{"compound": "alpha-cristobalite SiO2 (101) surface carrying 4.9 × 10¹⁴ single silanols/cm²", "system": "band of the O-H stretch of OH bonded to Si (one mode per cell) at the reacting site after the step In-O-H* + HfCl4 → In-O-HfCl3* + HCl (earlier: InMe3 binds at O-H and loses Me as CH4, then H2O replaces the grafted group's Me with OH, releasing CH4 (twice)), cell covering 1.6 square nanometres", "method": "DFT-PBEsol", "remark": "not checked against measurements; another conformer than in r2SCAN+rVV10; the product may have lower forms; rough, from few k-points", "IIR per cell (in-plane, x + y) [km/mol]": 220}